Calculated properties

| Compound | Space group | Functional | Local spin moment on W [Bohr magnetons] |
|---|---|---|---|
| orthorhombic tungsten ditelluride | - | rev-vdW-DF2 | 0.00 |
| monoclinic tungsten tetrachloride | C2/m, monoclinic | MS2 | 0.00 |